r2SCAN+rVV10 run on short-circuited TiN(111)/Al0.67Sc0.33N(0001)/TiN(111) capacitor with a wurtzite film and Ti-terminated electrodes, 8 cation planes thick, ordered alloy with zigzag chains of the rarer cation, rock-salt TiN strained to fit the film, abrupt single-domain model, with Ta in place of the metal of the electrode's first plane at its top interface, polarized away from the top interface, at the interface that the polarization points away from (remark: not checked against measurements; the electrode is strained by up to 5.6%; an electrode reconstructed) finished: areal density of Sc(film)–Ta(electrode) contacts = 14.5 per nm², shortest contact distance between film Sc and electrode Ta atoms = 2.77 Å, average Sc(film)–Ta(electrode) bond length = 3.25 Å